Crystal  Symmetry  Method  Average volume per atom [A^3/atom]
FeCoAu  Pmm2  EAM (force field)  13.2
Y₂Te₂S  R-3m  MACE-MPA-0+D3(BJ) (machine-learned potential)  29.4